Calculated properties

gaseous ZnMe(SH), name: methyl(sulfanyl)zinc
functional: binary-encounter-Bethe (BEB) theory on Hartree-Fock orbitals with an ωB97M-V threshold
remark: not checked against measurements
peak electron-impact total ionization cross section (TICS): 9.88 Å²
incident electron energy at maximum ionization cross section: 70 eV

gaseous Sn(OH)3, name: trihydroxotin
functional: binary-encounter-Bethe (BEB) theory on Hartree-Fock orbitals with an ωB97M-V threshold
remark: not checked against measurements
peak electron-impact total ionization cross section (TICS): 8.47 Å²
incident electron energy at maximum ionization cross section: 87 eV

gaseous thd, name: the neutral radical of the 2,2,6,6-tetramethyl-3,5-heptanedionato ligand
functional: binary-encounter-Bethe (BEB) theory on Hartree-Fock orbitals with an ωB97M-V threshold
peak electron-impact total ionization cross section (TICS): 27.5 Å²

gaseous Zr(OMe)4(OH2), name: aquatetramethoxozirconium
functional: binary-encounter-Bethe (BEB) theory on Hartree-Fock orbitals with an ωB97M-V threshold
remark: not checked against measurements; Hartree-Fock's electronic state may differ from DFT's
peak electron-impact total ionization cross section (TICS): 23.5 Å²
incident electron energy at maximum ionization cross section: 86 eV

gaseous In(SH)3, name: tris(sulfanyl)indium
functional: binary-encounter-Bethe (BEB) theory on Hartree-Fock orbitals with an ωB97M-V threshold
remark: not checked against measurements
peak electron-impact total ionization cross section (TICS): 15.4 Å²
incident electron energy at maximum ionization cross section: 64 eV

gaseous SiEt(NMe2), name: (dimethylamido)(ethyl)silicon
functional: binary-encounter-Bethe (BEB) theory on Hartree-Fock orbitals with an ωB97M-V threshold
remark: not checked against measurements
peak electron-impact total ionization cross section (TICS): 16.8 Å²
incident electron energy at maximum ionization cross section: 70 eV

gaseous ZnMe(CH2SiMe3), name: methyl(trimethylsilylmethyl)zinc
functional: binary-encounter-Bethe (BEB) theory on Hartree-Fock orbitals with an ωB97M-V threshold
remark: not checked against measurements
peak electron-impact total ionization cross section (TICS): 20.5 Å²
incident electron energy at maximum ionization cross section: 72 eV

gaseous CH, name: methylidyne
functional: binary-encounter-Bethe (BEB) theory on Hartree-Fock orbitals with an ωB97M-V threshold
peak electron-impact total ionization cross section (TICS): 2.53 Å²

gaseous Co(CO)2(NO)(NCMe), name: (acetonitrile)dicarbonyl(nitrosyl)cobalt
functional: binary-encounter-Bethe (BEB) theory on Hartree-Fock orbitals with an ωB97M-V threshold
remark: not checked against measurements; its ionization threshold is unsure; Hartree-Fock's electronic state may differ from DFT's; spin-contaminated
peak electron-impact total ionization cross section (TICS): 15.8 Å²
incident electron energy at maximum ionization cross section: 100 eV

gaseous CrO2F2, name: difluorodioxochromium
functional: binary-encounter-Bethe (BEB) theory on Hartree-Fock orbitals with an ωB97M-V threshold
remark: not checked against measurements; its ionization threshold is unsure; Hartree-Fock's electronic state may differ from DFT's
peak electron-impact total ionization cross section (TICS): 6.76 Å²
incident electron energy at maximum ionization cross section: 120 eV

gaseous InH3(OH2), name: aquatrihydridoindium
functional: binary-encounter-Bethe (BEB) theory on Hartree-Fock orbitals with an ωB97M-V threshold
remark: not checked against measurements
peak electron-impact total ionization cross section (TICS): 7.82 Å²
incident electron energy at maximum ionization cross section: 74 eV

gaseous InHFCl, name: chlorofluorohydridoindium
functional: binary-encounter-Bethe (BEB) theory on Hartree-Fock orbitals with an ωB97M-V threshold
remark: not checked against measurements
peak electron-impact total ionization cross section (TICS): 7.87 Å²
incident electron energy at maximum ionization cross section: 86 eV

gaseous WO2(OEt)2, name: diethoxodioxotungsten
functional: binary-encounter-Bethe (BEB) theory on Hartree-Fock orbitals with an ωB97M-V threshold
remark: not checked against measurements; Hartree-Fock's electronic state may differ from DFT's
peak electron-impact total ionization cross section (TICS): 19.0 Å²
incident electron energy at maximum ionization cross section: 89 eV

gaseous TaCl4(StBu), name: (tert-butanethiolato)tetrachlorotantalum
functional: binary-encounter-Bethe (BEB) theory on Hartree-Fock orbitals with an ωB97M-V threshold
remark: not checked against measurements; Hartree-Fock's electronic state may differ from DFT's
peak electron-impact total ionization cross section (TICS): 28.9 Å²
incident electron energy at maximum ionization cross section: 73 eV

gaseous ZrCl2Br, name: bromodichlorozirconium
functional: binary-encounter-Bethe (BEB) theory on Hartree-Fock orbitals with an ωB97M-V threshold
remark: not checked against measurements; Hartree-Fock's electronic state may differ from DFT's
peak electron-impact total ionization cross section (TICS): 13.9 Å²
incident electron energy at maximum ionization cross section: 68 eV

gaseous NbFCl, name: chlorofluoroniobium
functional: binary-encounter-Bethe (BEB) theory on Hartree-Fock orbitals with an ωB97M-V threshold
remark: not checked against measurements; Hartree-Fock's electronic state may differ from DFT's
peak electron-impact total ionization cross section (TICS): 8.59 Å²
incident electron energy at maximum ionization cross section: 76 eV

gaseous RuF2(CO), name: carbonyldifluororuthenium
functional: binary-encounter-Bethe (BEB) theory on Hartree-Fock orbitals with an ωB97M-V threshold
remark: not checked against measurements; Hartree-Fock's electronic state may differ from DFT's
peak electron-impact total ionization cross section (TICS): 8.64 Å²
incident electron energy at maximum ionization cross section: 108 eV

gaseous FeOCl, name: chlorooxoiron
functional: binary-encounter-Bethe (BEB) theory on Hartree-Fock orbitals with an ωB97M-V threshold
remark: not checked against measurements; its ionization threshold is unsure; Hartree-Fock's electronic state may differ from DFT's; a ground state's spin is unsure
peak electron-impact total ionization cross section (TICS): 7.15 Å²
incident electron energy at maximum ionization cross section: 87 eV

gaseous Hf(NMe2)2(OEt), name: bis(dimethylamido)(ethoxo)hafnium
functional: binary-encounter-Bethe (BEB) theory on Hartree-Fock orbitals with an ωB97M-V threshold
remark: not checked against measurements; Hartree-Fock's electronic state may differ from DFT's
peak electron-impact total ionization cross section (TICS): 27.1 Å²
incident electron energy at maximum ionization cross section: 75 eV

gaseous SnCl2I2, name: dichlorodiiodotin
functional: binary-encounter-Bethe (BEB) theory on Hartree-Fock orbitals with an ωB97M-V threshold
remark: not checked against measurements
peak electron-impact total ionization cross section (TICS): 18.8 Å²
incident electron energy at maximum ionization cross section: 61 eV

gaseous WO2H(OiPr), name: hydrido(isopropoxo)dioxotungsten
functional: binary-encounter-Bethe (BEB) theory on Hartree-Fock orbitals with an ωB97M-V threshold
remark: not checked against measurements; Hartree-Fock's electronic state may differ from DFT's
peak electron-impact total ionization cross section (TICS): 15.2 Å²
incident electron energy at maximum ionization cross section: 88 eV

gaseous Ni(MeCp)(OH), name: hydroxo(methylcyclopentadienyl)nickel
functional: binary-encounter-Bethe (BEB) theory on Hartree-Fock orbitals with an ωB97M-V threshold
remark: not checked against measurements; its ionization threshold is unsure; Hartree-Fock's electronic state may differ from DFT's
peak electron-impact total ionization cross section (TICS): 16.7 Å²
incident electron energy at maximum ionization cross section: 84 eV

gaseous NEtMe2, name: ethyldimethylamine
functional: binary-encounter-Bethe (BEB) theory on Hartree-Fock orbitals with an ωB97M-V threshold
peak electron-impact total ionization cross section (TICS): 13.3 Å²

gaseous iBu, name: isobutyl radical
functional: binary-encounter-Bethe (BEB) theory on Hartree-Fock orbitals with an ωB97M-V threshold
peak electron-impact total ionization cross section (TICS): 10.8 Å²

gaseous AlFI2, name: fluorodiiodoaluminium
functional: binary-encounter-Bethe (BEB) theory on Hartree-Fock orbitals with an ωB97M-V threshold
remark: not checked against measurements
peak electron-impact total ionization cross section (TICS): 13.0 Å²
incident electron energy at maximum ionization cross section: 60 eV

gaseous TaCl2(OH), name: dichloro(hydroxo)tantalum
functional: binary-encounter-Bethe (BEB) theory on Hartree-Fock orbitals with an ωB97M-V threshold
remark: not checked against measurements; Hartree-Fock's electronic state may differ from DFT's; a ground state's spin is unsure; spin-contaminated
peak electron-impact total ionization cross section (TICS): 12.8 Å²
incident electron energy at maximum ionization cross section: 72 eV

gaseous B(allyl)Me2, name: (allyl)dimethylborane
functional: binary-encounter-Bethe (BEB) theory on Hartree-Fock orbitals with an ωB97M-V threshold
remark: not checked against measurements
peak electron-impact total ionization cross section (TICS): 15.1 Å²
incident electron energy at maximum ionization cross section: 74 eV

gaseous HfI2, name: hafnium diiodide
functional: binary-encounter-Bethe (BEB) theory on Hartree-Fock orbitals with an ωB97M-V threshold
remark: not checked against measurements; Hartree-Fock's electronic state may differ from DFT's; spin-contaminated
peak electron-impact total ionization cross section (TICS): 15.6 Å²
incident electron energy at maximum ionization cross section: 53 eV

gaseous GaMe(OtBu), name: (tert-butoxo)(methyl)gallium
functional: binary-encounter-Bethe (BEB) theory on Hartree-Fock orbitals with an ωB97M-V threshold
remark: not checked against measurements
peak electron-impact total ionization cross section (TICS): 17.9 Å²
incident electron energy at maximum ionization cross section: 78 eV

gaseous WCl3Br, name: bromotrichlorotungsten
functional: binary-encounter-Bethe (BEB) theory on Hartree-Fock orbitals with an ωB97M-V threshold
remark: not checked against measurements; Hartree-Fock's electronic state may differ from DFT's
peak electron-impact total ionization cross section (TICS): 16.8 Å²
incident electron energy at maximum ionization cross section: 70 eV

gaseous TaI4, name: tantalum tetraiodide
functional: binary-encounter-Bethe (BEB) theory on Hartree-Fock orbitals with an ωB97M-V threshold
remark: not checked against measurements; its ionization threshold is unsure; Hartree-Fock's electronic state may differ from DFT's
peak electron-impact total ionization cross section (TICS): 24.3 Å²
incident electron energy at maximum ionization cross section: 56 eV

gaseous Si(OMe)3(OEt), name: ethoxytrimethoxysilane
functional: binary-encounter-Bethe (BEB) theory on Hartree-Fock orbitals with an ωB97M-V threshold
remark: not checked against measurements
peak electron-impact total ionization cross section (TICS): 21.3 Å²
incident electron energy at maximum ionization cross section: 86 eV